DFT results

CdBaRb2P2 (space group Pmc21); r²SCAN+rVV10 shifted to the HSE06 gap; refractive index along the a axis at 589 nm: 3.69; n (E ∥ b, λ = 589 nm): 3.14; c-axis refractive index at 589 nm: 3.62